crystal; space group; system; functional; remark; result
H-covered Rh(100) at a coverage of 10.5 H atoms/nm², starting from the clean surface; -; surface unit cell of 1.15 nm²; r²SCAN+rVV10; "its electronic state is in doubt; r2SCAN+rVV10's magnetism here may be an artefact"; "mean Bader charge (added H bonded to 2 Rh) -0.15 e; mean H-Rh bond length (added H bonded to 2 Rh) 1.751 Å"
a-SiO2 surface at a coverage of 4.1 OH/nm²; -; band of the antisymmetric Si-O stretch of O bonded to two Si (one mode per cell) at the reacting site before the step O-H* + O-SiH3* → (O)2SiH2* + H2 (earlier: SiH3(NiPr2) binds at O-H and loses NiPr2 as HNiPr2), 1.5 nm² supercell; rev-vdW-DF2; "not checked against measurements; one small patch, and a learned potential made the glass"; infrared intensity (per cell, field normal to the surface) 47 km/mol
β-Si3N4(0001) surface with 6.0 NH2/nm² and 6.0 NH/nm²; -; "reaction Al-N-H* + SiH2I2 → Al-N-SiH2I* + HI (next cycle's ligand exchange; following N-H* + AlMe3 → N-AlMe2* + CH4 and then N-AlMe2* + NH3 → N-AlMe(NH2)* + CH4 and then N-AlMe(NH2)* + NH3 → N-Al(NH2)2* + CH4; the grafted Al is bonded to one N and two NH2 of the surface), 1.50 nm² surface cell"; HSE06-D3(BJ)//r²SCAN+rVV10; not checked against measurements; "adsorption energy before reaction (negative if bound) -1.90 eV; reaction energy (from the separated reactants to the separated products) -0.30 eV; reaction energy (from the separated reactants to the separated products, at the best site found) -0.40 eV; reaction energy (from the separated reactants to the adsorbed products, before desorption) -1.79 eV; desorption energy of the gaseous product 1.49 eV"
4H-silicon carbide; -; As_Si-N_i, lowest-energy configuration for each charge state; r²SCAN; "its two charges lie on unlike sites or axes; not checked against measurements"; "transition level above valence band (+1/0) 1.26 eV; pressure coefficient of the transition level's height above the valence band (+1/0) -8 meV/GPa; pressure coefficient of the transition level's depth below the conduction band (+1/0) 10 meV/GPa"
monoclinic hafnium oxide; -; V_Hf-H_i, M_tot = 0 μ_B at q = +1, M_tot = 1 μ_B at q = 0, metastable state at q = 0; DD-r²SCAN + one-dimensional multiphonon theory with HSE06 coupling; "a lower electronic state was found; the carrier changes its orbital on the way; one vibration describes it poorly; the host also self-traps holes; near or past the s-wave limit, so it only shows fast capture; such values missed their lab check badly, and real capture can be far faster"; direct multiphonon capture cross-section at 300 K (hole capture at charge 0) 1.6e-14 cm²
rhombohedral yttrium oxyfluoride; R-3m; Li_i defect, dopant-favourable growth limit, μ_Li − μ_Li(elemental) = -0.17 eV; r²SCAN with HSE06 band edges; "a lower state may be missing; not checked against measurements"; "formation energy with Fermi level at valence band top (charge +1) -3.65 eV; formation energy with Fermi level in mid gap -0.33 eV"
rutile TiO2 with 2 Y for Ti and 1 W for Ti in 16 formula units; -; lowest arrangement found, stress-free, space group P1, the ideal rutile cell's axes a ≤ b; PBEsol on r²SCAN+rVV10 geometries; "this method missed its lab check; the rutile cell can't hold a distortion that may lower it"; "optical permittivity along a 6.69; optical permittivity along b 6.67; optical permittivity along c 7.46"
Mo substituting for Ti at the (131) twin boundary in C54 TiSi2; -; substituting on the most compressed Ti site, one solute atom per 0.73 nm², with a the shortest axis and c the longest; r²SCAN; not checked against measurements; segregation energy from a substitutional site in bulk TiSi2 (negative if bound) 0.24 eV